First-principles data

YScF6 [Fm-3m]; HSE; theoretical E_gap 9.37 eV
K₄BeP₂ [Fdd2]; r²SCAN; net magnetic moment μ 0.00 μB/atom
SrYAlTiO₆ [P2₁]; HSE; theoretical minimum direct energy gap 3.60 eV; theoretical energy gap including spin-orbit interaction 3.60 eV
Ni4RhIn [P3m1]; r²SCAN; mean atomic volume 12.9 Å³ per atom
FeOsO₄ [Pnc2]; r2SCAN+U; B0 227 GPa
LaW2N3 [P2/m]; r²SCAN; mean atomic volume 13.9 Å³ per atom
Cs₂KScF₆ [Fm3̄m], (210) facet; r²SCAN; surface formation energy 0.42 J/m²
MgMn₃O₄ [P4̄3m]; r2SCAN+U; mass per unit volume 4.08 g/cm3; decomposition energy ΔEd (compound minus competing phases) 44 meV atom⁻¹
CoRhO₃ [R3c]; r²SCAN; mean atomic volume 9.5 Å³ per atom
Na₂Mg₃Pb₂ [Ibam]; r²SCAN; formation enthalpy -0.23 eV atom⁻¹
Nb₁₁B₂N₅ [Pmn2₁]; GGA-PBEsol; net magnetic moment μ 0.00 μB/atom
Tl6Se2S [P31m]; HSE06+D3; mean atomic volume 29.3 Å³ per atom
BeBPSO₈ [P2]; r²SCAN; mean atomic volume 11.0 Å³ per atom
beta-NaFeO2-type LiInSe₂; r2SCAN+rVV10; mass per unit volume 4.48 g/cm3; decomposition energy ΔEd (compound minus competing phases) -54 meV atom⁻¹; E_coh per atom 3.44 eV atom⁻¹ [lab value: density 4.47 g/cm³ (orthorhombic)]
FeReF₇ [Pmmm]; r2SCAN+U+rVV10; net magnetic moment μ 0.00 μB/atom
BaNi₂SiO₆ [P1̄]; r2SCAN+U (remark: the magnetic order is undecided); maximum on-site magnetic moment 1.66 Bohr magnetons; saturation magnetization 0.13 T; energy of the lowest non-ferromagnetic order relative to the ferromagnetic state -17 meV per magnetic atom
AlSi5B23 [P1]; r2SCAN+rVV10; shear elastic modulus 134 GPa; elastic modulus (E) 319 GPa
Fe2AlO4 spinel [Fd-3m]; r2SCAN+U; energy by which the lowest altermagnetic ordering is favored over its best non-AM competitor -9.7 meV per magnetic atom
CuCoVO₄ [R3]; r2SCAN+U+rVV10 (remark: the magnetic order is undecided); maximum on-site magnetic moment 2.47 Bohr magnetons; saturation magnetization 0.00 T; energy of the lowest non-ferromagnetic order relative to the ferromagnetic state -2 meV per magnetic atom
Ti₈C₃N₄ [C2/m]; r²SCAN; B0 256 GPa
NaNdO₂ [I4₁/amd]; r2SCAN+rVV10; mass per unit volume 5.44 g/cm3
PdGeO₄ [P2₁/c]; r²SCAN; shear elastic modulus 124 GPa; elastic modulus (E) 314 GPa
Zr₂TaFe₆ [P3̄m1]; r²SCAN; maximum on-site magnetic moment 2.48 Bohr magnetons; saturation magnetization 1.00 T; magnitude of the spin polarisation of the Fermi-level density of states 6 %; energy of the lowest non-ferromagnetic order relative to the ferromagnetic state 52 meV per magnetic atom
Sc₂Pd₃PtGa₂ [Pn3̄m]; r²SCAN; formation enthalpy -0.93 eV atom⁻¹